Computed values

compound	space group	method	result
TlIBr	I4/mmm, #139	r²SCAN+rVV10	B/G 2.99; longitudinal sound velocity 1.93 km/s; shear sound velocity 0.93 km/s; mean sound velocity vm 1.04 km/s; Debye characteristic temperature 92 K; glass limit of κ_lat 0.19 W/m-K
C8H5ClO3	P21/c	r²SCAN+rVV10	zz component of the Cl electric-field-gradient tensor in its principal axis system 36.5 ×10²¹ V/m²; EFG asymmetry (Cl) 0.11; Cl NQCC (absolute value) 72.0 MHz; highest Cl NQR frequency 36.1 MHz
C16H8N2	P-1, #2	r²SCAN+rVV10	hull distance 248 meV/atom; atomization energy per atom 5.72 eV/atom; mass per unit volume 1.46 g/cm3
AlInSc6	P4/mmm, #123	DFT-r2SCAN	μ_0M_s 0.24 T; spin polarisation P(EF) 65 %
Ga2AgY5	I4/mcm, #140	DFT-r2SCAN	CIE L* 78; CIELAB a* 4; b* coordinate in CIELAB colour space 17; C* value in CIELAB color space 17
GaZnCu2	Fm-3m, #225	DFT-r2SCAN	Cu 3d partial density of states at the Fermi level per eV per Cu atom 0.056; Zn 3d partial density of states at the Fermi level per eV per Zn atom 0.007; Ga 4s partial density of states at the Fermi level per eV per Ga atom 0.052; Ga 4p partial density of states at the Fermi level per eV per Ga atom 0.31
Sr3PdIn3Sn2	P-62m	DFT-r2SCAN	shortest Pd–In bond length 2.99 angstrom; shortest In–Sn bond length 3.08 angstrom; shortest Sr–Pd bond length 3.16 angstrom
Zr6GeTe2	P-62m, #189	DFT-r2SCAN	cell volume per atom 21.8 Å^3/atom
K2Cu2Te5	Cmcm	r²SCAN+rVV10	Im ε_inter at ħω = 0.5 eV 7.0; Im ε_inter at ħω = 0.75 eV 8.3; Im ε_inter at ħω = 1 eV 7.3; Im ε_inter at ħω = 1.25 eV 8.9; Im ε_inter at ħω = 1.5 eV 7.6; Im ε_inter at ħω = 2 eV 9.0
AgCa2SbSe4	P2/m, #10	r²SCAN+rVV10 shifted to the HSE06 gap	computed onset energy in excess of the band gap Eg 0.20 eV; photon energy at which the direct absorption coefficient reaches 10 μm⁻¹ 2.33 eV; coefficient of direct absorption for 589 nm light 3.6 per μm; η_max of an ideal 0.5 μm thick solar cell (direct transitions only) 24.8 %
Fe2AgS3	P21/c, #14	DFT-r2SCAN	K0 51 GPa
Au6Cu2Pd	C2/m, #12	DFT-r2SCAN	volume-normalized absorption cross section of a small nanosphere in water (400–700 nm) 25 μm²/μm³; volume-normalized absorption cross section of a small nanosphere in water (700–1350 nm) 4.1 μm²/μm³